nickel monoaluminide (NiAl) (space group Pm-3m, cubic), uniaxial deformation normal to the (100) planes, Poisson effect suppressed by r2SCAN (remark: not checked against measurements; run without spin, though a magnetic state lies lower at the highest stress; approximate; only a few wavevectors were tested) => soft-phonon-limited theoretical strength (true stress) 24.5 GPa, tensile engineering strain at first instability 19.5 %